Simulation summary

crystal & system & functional & shortest adsorbate-to-substrate N–Rh bond distance [Å] & longest C–N bond in the adsorbed species [Å] & d_C–C of the adsorbed species [Å] \\
\hline
Me-amd adsorbed on Rh(111) & Me-amd: N,N'-dimethylacetamidinate & rev-vdW-DF2 & 2.03 & 1.46 & 1.51 \\